First-principles data

crystal	space group	system	method	result
silver(III) oxide	Fdd2	Ag self-interstitial	r2SCAN with HSE06 band edges	(+/2+) CTL above the VBM 1.47 eV; (+/2+) CTL below the CBM 0.28 eV
ZnIn2Se2S2	P1	S vacancy, site 1a at 0.62 0.09 0.75, in the growth that favours it most	r2SCAN+rVV10 with HSE06 band edges	formation energy at the VBM for charge state +2 0.30 eV; formation energy at the VBM for charge state +1 1.18 eV; formation energy at the VBM for charge state 0 1.39 eV; formation energy at the VBM for charge state -1 3.67 eV; formation energy at the VBM for charge state -2 5.94 eV
Zr5N2 (20-1) surface	C2/c	top layer a half layer of N, then 2 Zr	r²SCAN	shift of the outer N atoms toward the vacuum, relative to the slab midplane -0.38 Å
3C-SiC	F-43m	C on Si's site next to N on C's site	HSE	E_bind for (C_Si–N_C)[+] from C_Si[0] + N_C[+] (energy released on pairing) 0.05 eV; E_bind for (C_Si–N_C)[0] from C_Si[0] + N_C[+] + e⁻ (energy released on pairing) 0.53 eV